DFT results

rubidium magnesium iron fluoride Rb2MgFe3F12 in C2/m, monoclinic
functional: PBE+U
a-axis lattice constant: 12.70 Å
unit cell dimension b: 7.460 Å
c: 7.404 Å
lattice angle β of the conventional cell: 124.2 deg

ordered Sc0.5In0.5N in R-3m, rhombohedral, +1.5% uniaxial strain along [0001], other dimensions held
functional: PBE
ΔE vs. the undeformed cell: 2.811 meV per atom
uniaxial stress (tension positive): 4.989 GPa